Simulation summary

RuP3 (P-1), nitrogen atom occupying a phosphorus lattice site, 2i position, fractional coordinates 0.16, 0.78, 0.34 | HSE (remark: further charges may be stable) | acceptor level (0/1−) above E_v 1.28 eV | acceptor level (0/1−) below E_c 0.65 eV
CaLaMg (P4/nmm), (101) surface plane, top layer half a plane of Mg, then CaLa | r²SCAN | scalar surface stress ½ Tr f (positive if tensile) 0.7 N/m
beta-Ga2O3, complex of an aluminum atom occupying a gallium lattice site and a sulfur atom occupying an oxygen lattice site | HSE (remark: Al_Ga–S_O(+6) can rearrange into a lower defect; Al_Ga–S_O(+6) may not be converged; the host may rearrange around Al_Ga–S_O(+6); shallow levels aren't counted) | highest stable charge state 6 e
T′-Nd2CuO4, (101) surface plane, top layer CuO, then O, from the bulk band edges | r²SCAN (remark: 4f levels left out) | conduction band minimum below the vacuum level 5.5 eV
Ba2Sc2Bi2S (I4/mmm), (001) surface plane, top layer Ba, then Bi | r²SCAN+rVV10 | E_vac − E_F 2.0 eV
alpha-quartz SiO2 (P3221), sulfur atom occupying an oxygen lattice site | HSE (remark: at or just beyond a band edge in HSE06) | acceptor level (0/1−) above E_v 8.10 eV | acceptor level (0/1−) below E_c -0.31 eV
SnGe6Te8 (R-3) | r²SCAN+rVV10 | single-layer electron affinity 4.95 eV | geometric thickness of one layer (without vdW radii) 3.33 angstrom | lattice strain on going from bulk to free-standing monolayer -0.7 % | bulk interlayer spacing 5.65 angstrom | shortest interlayer contact 3.79 angstrom
As1.5Ni0.5Se3 (P21/c), configurationally random alloy | HSE (remark: The cell didn't keep the structure that is given, since its atoms moved up to 0.9 Å from their sites, so its values are those of a distorted form) | computed energy band gap 0.6 eV
Ca5Ga6O14 (Cmc21) | r²SCAN | mean atomic volume 14 Å^3/atom
AlPO4-31, (11-20) surface plane, top layer O, then AlPO | r²SCAN | energy of occupied surface states above the valence band maximum 0.18 eV | scalar surface stress ½ Tr f (positive if tensile) -0.1 N/m
Cu2S (P43212), Cu vacancy | HSE | acceptor level (0/1−) above E_v 0.07 eV | acceptor level (0/1−) below E_c 1.66 eV
AgCuPO4 (Pbca), (001) surface plane, top layer Ag, then O, from the bulk band edges | r²SCAN | conduction band minimum below the vacuum level 4.9 eV